Calculated properties

Crystal & System & Functional & Remark & d(Cl–Hf) of the new bond in the product [Å] \\
\hline
fluorinated monoclinic HfO2(-111), with 18.3 F per nm² & ligand transfer F* + SiCl4 → Cl* + SiFCl3, which hands Cl to a top Hf atom (originally bonded to 5 F and 3 O; already with 1 Cl in place of as many F), 1.31 nm² cell & r2SCAN+rVV10 & the starting surface has a lower form; the surface is metastable, as it has a lower form & 2.37 \\